Computed values

At the r²SCAN + SOC level, Hg4TeS3 [Pmn2_1, No. 31] (remark: The undoped crystal's own electrons and holes change the coefficient by 10 μV/K or more up to 10¹⁹ per cm³ at 300 K, up to 10²⁰ at 600 K and up to 10²⁰ at 900 K, and the second set's often at heavier doping and lower temperature too. Those values, of which some even have their sign reversed, hang on the gap, and on giving electrons and holes the same relaxation time. r2SCAN usually makes a gap too narrow) shows a S_undoped(300 K) of -76 μV/K, a S_undoped(600 K) of -70 μV/K and a S_undoped(900 K) of -67 μV/K.

According to r²SCAN+rVV10 and r²SCAN, MgSrBaAs2 [Cmc2_1, No. 36] has a Frohlich coupling strength for holes of 1.18, a binding energy E_pol of a hole polaron of 29 meV, a hole polaron effective mass of 0.71 m0 and an average energy of the polar longitudinal-optic modes of 24 meV.

At the r²SCAN level, SnCuYS3 [P2_1/m, No. 11] shows a Sn rms vibrational amplitude per axis at 0 K of 4.5 pm and a Sn rms vibrational amplitude per axis at 300 K of 12.5 pm.

At the r²SCAN level, CaBe2Ge2-type Ni2LaAs2 shows a vibrational contribution to the free energy at 50 K of 28 meV atom⁻¹, a vibrational contribution to the free energy at 100 K of 24 meV atom⁻¹, a vibrational contribution to the free energy at 200 K of 3 meV atom⁻¹, a vibrational contribution to the free energy at 298 K of -28 meV atom⁻¹, a vibrational contribution to the free energy at 600 K of -168 meV atom⁻¹ and a vibrational contribution to the free energy at 1000 K of -414 meV atom⁻¹.

At the r²SCAN level, NaReO4 [I41/a] (remark: without LO-TO splitting) shows a highest-frequency Γ mode without LO–TO splitting of 991 cm⁻¹.

According to r²SCAN, Cu3Si [I4/mmm] has a ħω_p,a of 7.6 eV and a Drude plasma energy ħω_p in the c direction of 6.9 eV.

According to r²SCAN, SmPS4 [I41/acd] (at 300 K) has a median mean free path of heat carriers of 77 nm, a thermal-conductivity-weighted median phonon group velocity of 2.4 km/s and a thermal-conductivity-weighted median phonon lifetime of 25 ps.

According to r²SCAN, Ag2SiF8 [C2/m, No. 12] (remark: without LO-TO splitting) has a highest-frequency Γ mode without LO–TO splitting of 726 cm⁻¹.